Calculated properties

An O atom (neighbours Ga at 1.86 Å (which has 5 O), In at 2.16 Å (6 O), In at 2.22 Å (5 O); 2.62 Å from the defect) at interstitial H (charge -1; as H on metal; nearest metals Zn at 1.6 Å, In at 2.1 Å, Ga at 2.3 Å, Ga at 2.9 Å and Ga at 3.0 Å) in amorphous InGaZnO$_{4}$ quenched at 270 K/ps was studied in r2SCAN ΔSCF (remark: not checked against measurements; a learned potential made the glass; usually not the lowest form at this charge; without the cell's charged background, about 0.2 eV higher per unit of positive charge), where its ΔBE(O 1s) relative to the O mean in the defect-free film equals -0.19 eV.